LDA run on Hg in P6/mmm finished: Fermi velocity averaged over the Fermi surface = 10.15 10⁵ m/s
GGA-PBEsol run on GeSi2C2Sn in P3m1, +0.8% uniaxial strain along [11-20] finished: electronic DOS in a window of about ±0.4 eV centered on the Fermi energy = 0.133 states/eV per atom, elastic strain energy = 0.431 meV/atom, uniaxial tensile stress (negative in compression) = 1.202 GPa
GGA-PBEsol run on WMo in Amm2 finished: length of lattice vector a = 4.445 Å, b-axis length = 3.142 Å, c-axis lattice parameter = 13.33 Å, theoretical density = 14.98 g cm⁻³, mean nearest-neighbor separation = 2.717 Å, smallest first-neighbour distance of tungsten = 2.714 Å
PBE0@PBE run on Zn2SSe in R3m, +1.2% uniaxial strain along [0001] finished: calculated direct gap Eg,dir = 3.242 eV
LDA run on orthorhombic WO2Cl2 in #26 (remark: doubtful) finished: electron effective mass m* = 0.64 m_e
PET-MAD-S 1.6 (machine-learned potential) run on rock salt InN in #225, in the ZrN lattice finished: bulk modulus = 218 GPa; vs experimental value: InN (rock-salt, Fm-3m): bulk modulus 163 GPa (high-pressure phase, zero-pressure value, energy-dispersive XRD)
GGA-PBEsol run on SnGe2Te3 in P-3m1, -1% biaxial strain in the (0001) plane finished: strain perpendicular to the (0001) plane = 0.875 %
AM05 run on 15R-SiC, (0001)-plane biaxial strain: +0.5% finished: calculated band gap = 1.85 eV; vs experimental value: unstrained SiC (15R, R3m): band gap 3.0 eV (indirect)
GGA-PBEsol run on CrSbS3, sheet, +1.2% in-plane biaxial strain finished: electronic DOS in a window of about ±0.2 eV centered on the Fermi energy = 0.481 states/eV per atom, spin polarisation in the vicinity of the Fermi level = 91.85 %, maximum local spin moment = 2.728 μB, elastic strain energy = 1.067 meV/atom, mean normal membrane stress (tension positive) = 0.781 N/m
r²SCAN run on Hf3Zr2S10, sheet, uniaxially strained by +1.5% along a shortest lattice vector (remark: doubtful) finished: electron effective mass m* = 0.57 m_e
GGA-PBE run on fluorite-type SrF2 finished: electron effective mass m* = 0.52 m_e
PET-MAD-S 1.6 (machine-learned potential) run on In5Sc3N8 in Cmm2 finished: average volume per atom = 15.2 A^3/atom
GGA-PBE run on H-phase Ti2SC finished: electronic DOS in a window of about ±0.2 eV centered on the Fermi energy = 0.251 states/eV per atom
r²SCAN run on tetragonal Y2Pd2Pb in #127 finished: electronic DOS in a window of about ±0.2 eV centered on the Fermi energy = 0.501 states/eV per atom
GGA-PBEsol run on orthorhombic LiBi2 in #63 finished: average volume per atom = 26.8 A^3/atom
GGA-PBEsol run on orthorhombic BiAs3Se2Te4 in #44, in the BiP3Se2Te4 lattice finished: calculated band gap = 0.00 eV